{"compound": "HfTi2S3Se2Te", "space_group": "Cm", "method": "r²SCAN+SOC", "remark": "doubtful: it includes the strain energy of another functional's geometry", "mixing enthalpy with respect to Cm Hf3S3Se2Te and Cm Ti3S3Se2Te [meV atom⁻¹]": 0.374}